At the r²SCAN+rVV10 shifted to the HSE06 gap level, C12H8Ag3N3O7 (P-1) shows a refractive index extrapolated to infinite wavelength of 1.85, an ε_∞ of 3.44, an index of refraction n for 589 nm light of 1.91, a Δn(λ → ∞) of 0.161, an optical anisotropy Δn (589 nm) of 0.174 and a ν_d of 21.

At the r²SCAN shifted to the HSE06 gap level, MgNb₂Co₃Bi₃ (Cc) shows a refractive index extrapolated to infinite wavelength of 4.43, an ε_∞ of 19.6, an index of refraction n for 589 nm light of 6.25, a Δn(λ → ∞) of 0.017, an optical anisotropy Δn (589 nm) of 0.315 and a photon energy at which the direct absorption coefficient reaches 1 μm⁻¹ of 1.55 eV.

At the r²SCAN+rVV10 shifted to the HSE06 gap level, BaSrMgAsP (Cmc2₁) shows a refractive index extrapolated to infinite wavelength of 2.79, an ε_∞ of 7.79, an index of refraction n for 589 nm light of 3.44, a Δn(λ → ∞) of 0.063, an optical anisotropy Δn (589 nm) of 0.231 and a photon energy at which the direct absorption coefficient reaches 1 μm⁻¹ of 1.77 eV.

According to r²SCAN+rVV10 shifted to the HSE06 gap, Fr2RbGdCl6 (Fm-3m) has a refractive index extrapolated to infinite wavelength of 1.61, an ε_∞ of 2.60, an index of refraction n for 589 nm light of 1.63, a ν_d of 51, a photon energy at which the direct absorption coefficient reaches 1 μm⁻¹ of 6.24 eV and a computed absorption edge offset above E_g of 0.07 eV.

According to r²SCAN shifted to the HSE06 gap, RbNaMo3O10 (Pnma) has a refractive index extrapolated to infinite wavelength of 2.02, an ε_∞ of 4.07, an index of refraction n for 589 nm light of 2.08, a Δn(λ → ∞) of 0.043, an optical anisotropy Δn (589 nm) of 0.034 and a ν_d of 23.

At the r²SCAN+rVV10 shifted to the HSE06 gap level, C3H8Cl5N2NaO2Os (P-1) shows a refractive index extrapolated to infinite wavelength of 1.87, an ε_∞ of 3.48, an index of refraction n for 589 nm light of 1.97, a Δn(λ → ∞) of 0.088, an optical anisotropy Δn (589 nm) of 0.113 and a photon energy at which the direct absorption coefficient reaches 1 μm⁻¹ of 2.38 eV.

According to r²SCAN+rVV10 shifted to the HSE06 gap, C₁₅H₁₆N₂O₆ (P2₁) has a refractive index extrapolated to infinite wavelength of 1.66, an ε_∞ of 2.77, an index of refraction n for 589 nm light of 1.69, a Δn(λ → ∞) of 0.143, an optical anisotropy Δn (589 nm) of 0.157 and a ν_d of 38.

At the r²SCAN+rVV10 shifted to the HSE06 gap level, C₁₄H₁₀Cl₃NO₄ (C2) shows a refractive index extrapolated to infinite wavelength of 1.78, an ε_∞ of 3.16, an index of refraction n for 589 nm light of 1.82, a Δn(λ → ∞) of 0.352, an optical anisotropy Δn (589 nm) of 0.400 and a ν_d of 22.

According to r²SCAN+rVV10 shifted to the HSE06 gap, ZnICl (Cmmm) has a refractive index extrapolated to infinite wavelength of 1.91, an ε_∞ of 3.65, an index of refraction n for 589 nm light of 1.96, a Δn(λ → ∞) of 0.206, an optical anisotropy Δn (589 nm) of 0.241 and a ν_d of 26.

According to r²SCAN+rVV10 shifted to the HSE06 gap, C14H8O2N2Br2 (P-1) has a refractive index extrapolated to infinite wavelength of 2.07, an ε_∞ of 4.27, an index of refraction n for 589 nm light of 2.57, a Δn(λ → ∞) of 0.842, an optical anisotropy Δn (589 nm) of 1.845 and a photon energy at which the direct absorption coefficient reaches 1 μm⁻¹ of 2.25 eV.

At the r²SCAN shifted to the HSE06 gap level, Cs₂BO₂(OH) (Pnma) shows a refractive index extrapolated to infinite wavelength of 1.62, an ε_∞ of 2.62, an index of refraction n for 589 nm light of 1.64, a Δn(λ → ∞) of 0.037, an optical anisotropy Δn (589 nm) of 0.039 and a ν_d of 55.

According to r²SCAN+rVV10 shifted to the HSE06 gap, C4H6O2S2 (P-1) has a refractive index extrapolated to infinite wavelength of 1.80, an ε_∞ of 3.24, an index of refraction n for 589 nm light of 1.84, a Δn(λ → ∞) of 0.200, an optical anisotropy Δn (589 nm) of 0.227 and a ν_d of 29.

At the r²SCAN+U shifted to the HSE06 gap level, BiCrWO₆ (P4₂nm) shows a refractive index extrapolated to infinite wavelength of 2.51, an ε_∞ of 6.30, an index of refraction n for 589 nm light of 2.70, a Δn(λ → ∞) of 0.108, an optical anisotropy Δn (589 nm) of 0.112 and a ν_d of 8.8.

According to r²SCAN+rVV10 shifted to the HSE06 gap, C₈H₁₀K₂N₂Zn (C2/c) has a refractive index extrapolated to infinite wavelength of 1.62, an ε_∞ of 2.61, an index of refraction n for 589 nm light of 1.64, a Δn(λ → ∞) of 0.045, an optical anisotropy Δn (589 nm) of 0.049 and a ν_d of 35.

According to r²SCAN+U+rVV10 shifted to the HSE06 gap, K3Na3FeCl8 (C2/m) has a refractive index extrapolated to infinite wavelength of 1.60, an ε_∞ of 2.55, an index of refraction n for 589 nm light of 1.62, a Δn(λ → ∞) of 0.008, an optical anisotropy Δn (589 nm) of 0.009 and a ν_d of 44.

According to r²SCAN shifted to the HSE06 gap with spin–orbit coupling, CsBiMo₂O₈ (cesium bismuth molybdate) (P-3) has a refractive index extrapolated to infinite wavelength of 1.89, an ε_∞ of 3.58, an index of refraction n for 589 nm light of 1.95, a Δn(λ → ∞) of 0.002, an optical anisotropy Δn (589 nm) of 0.009 and a ν_d of 20.

At the r²SCAN+U+rVV10 shifted to the HSE06 gap level, Mn₅SnO₁₂ (C2/m) shows a refractive index extrapolated to infinite wavelength of 2.42, an ε_∞ of 5.88, an index of refraction n for 589 nm light of 2.58, a Δn(λ → ∞) of 0.484, an optical anisotropy Δn (589 nm) of 0.564 and a ν_d of 12.

At the r²SCAN+rVV10 shifted to the HSE06 gap level, Rb₃Ag₃MgBr₈ (R-3m) shows a refractive index extrapolated to infinite wavelength of 1.80, an ε_∞ of 3.26, an index of refraction n for 589 nm light of 1.84, a Δn(λ → ∞) of 0.015, an optical anisotropy Δn (589 nm) of 0.018 and a ν_d of 31.

At the r²SCAN+rVV10 shifted to the HSE06 gap level, Cs3Rb2Cl3F2 (I4/mmm) shows a refractive index extrapolated to infinite wavelength of 1.53, an ε_∞ of 2.34, an index of refraction n for 589 nm light of 1.55, a Δn(λ → ∞) of 0.005, an optical anisotropy Δn (589 nm) of 0.005 and a ν_d of 50.

According to r²SCAN+rVV10 shifted to the HSE06 gap, C₃H₆N₄O (P2₁/c) has a refractive index extrapolated to infinite wavelength of 1.63, an ε_∞ of 2.64, an index of refraction n for 589 nm light of 1.64, a Δn(λ → ∞) of 0.111, an optical anisotropy Δn (589 nm) of 0.116 and a ν_d of 54.

At the r²SCAN shifted to the HSE06 gap level, K₃Y₂AcO₆ (C2/m) shows a refractive index extrapolated to infinite wavelength of 1.81, an ε_∞ of 3.27, an index of refraction n for 589 nm light of 1.84, a Δn(λ → ∞) of 0.076, an optical anisotropy Δn (589 nm) of 0.082 and a ν_d of 40.

At the r²SCAN+U shifted to the HSE06 gap level, Cs₂NaV₃F₁₂ (R-3) shows a refractive index extrapolated to infinite wavelength of 1.51, an ε_∞ of 2.28, an index of refraction n for 589 nm light of 1.53, a Δn(λ → ∞) of 0.034, an optical anisotropy Δn (589 nm) of 0.024 and a ν_d of 27.

According to r²SCAN shifted to the HSE06 gap, Rb₃CdB₅O₁₀ (P2₁/c) has a refractive index extrapolated to infinite wavelength of 1.55, an ε_∞ of 2.41, an index of refraction n for 589 nm light of 1.57, a Δn(λ → ∞) of 0.012, an optical anisotropy Δn (589 nm) of 0.012 and a ν_d of 64.

At the r²SCAN+rVV10 shifted to the HSE06 gap level, C₁₂H₁₄Cl₂N₂ (Pnnm) shows a refractive index extrapolated to infinite wavelength of 1.83, an ε_∞ of 3.36, an index of refraction n for 589 nm light of 1.92, a Δn(λ → ∞) of 0.195, an optical anisotropy Δn (589 nm) of 0.236 and a ν_d of 9.9.

At the r²SCAN+rVV10 shifted to the HSE06 gap level, CsAgCeCl₆ (P-31c) shows a refractive index extrapolated to infinite wavelength of 1.79, an ε_∞ of 3.22, an index of refraction n for 589 nm light of 2.16, a Δn(λ → ∞) of 0.099, an optical anisotropy Δn (589 nm) of 0.484 and a photon energy at which the direct absorption coefficient reaches 1 μm⁻¹ of 2.21 eV.

According to r²SCAN+rVV10 shifted to the HSE06 gap, SrPuCl₄ (C2/c) has a refractive index extrapolated to infinite wavelength of 2.01, an ε_∞ of 4.02, an index of refraction n for 589 nm light of 2.20, a Δn(λ → ∞) of 0.372, an optical anisotropy Δn (589 nm) of 0.751 and a photon energy at which the direct absorption coefficient reaches 1 μm⁻¹ of 1.67 eV.

At the r²SCAN shifted to the HSE06 gap level, RbBa(NH2)3 (C2/c) shows a refractive index extrapolated to infinite wavelength of 1.66, an ε_∞ of 2.75, an index of refraction n for 589 nm light of 1.69, a Δn(λ → ∞) of 0.053, an optical anisotropy Δn (589 nm) of 0.071 and a ν_d of 27.

In the lab, Bi2Se3 (R-3m) shows an electronic permittivity of 29 (in the basal plane, 298 K, from oscillator fit, free-carrier term separated, infrared reflectance). According to r²SCAN shifted to the HSE06 gap with spin–orbit coupling, guanajuatite (bismuth selenide) has a refractive index extrapolated to infinite wavelength of 4.17, an ε_∞ of 17.4, an index of refraction n for 589 nm light of 4.88, a Δn(λ → ∞) of 0.622, an optical anisotropy Δn (589 nm) of 0.318 and a photon energy at which the direct absorption coefficient reaches 1 μm⁻¹ of 1.05 eV.

According to r²SCAN+rVV10 shifted to the HSE06 gap, RbTl₂TaBr₈ (P2/m) has a refractive index extrapolated to infinite wavelength of 2.23, an ε_∞ of 4.97, an index of refraction n for 589 nm light of 2.74, a Δn(λ → ∞) of 0.238, an optical anisotropy Δn (589 nm) of 0.801 and a photon energy at which the direct absorption coefficient reaches 1 μm⁻¹ of 1.77 eV.

According to r²SCAN shifted to the HSE06 gap, SrTaF₇ (P2₁/m) has a refractive index extrapolated to infinite wavelength of 1.55, an ε_∞ of 2.41, an index of refraction n for 589 nm light of 1.56, a Δn(λ → ∞) of 0.012, an optical anisotropy Δn (589 nm) of 0.012 and a ν_d of 81.

At the r²SCAN shifted to the HSE06 gap level, RbCd(NO₂)₃ (R3) shows a refractive index extrapolated to infinite wavelength of 1.69, an ε_∞ of 2.87, an index of refraction n for 589 nm light of 1.72, a Δn(λ → ∞) of 0.002, an optical anisotropy Δn (589 nm) of 0.000 and a ν_d of 31.

According to r²SCAN+rVV10 shifted to the HSE06 gap, Cs₂SnS₄ (C2/m) has a refractive index extrapolated to infinite wavelength of 2.03, an ε_∞ of 4.11, an index of refraction n for 589 nm light of 2.12, a Δn(λ → ∞) of 0.212, an optical anisotropy Δn (589 nm) of 0.232 and a ν_d of 15.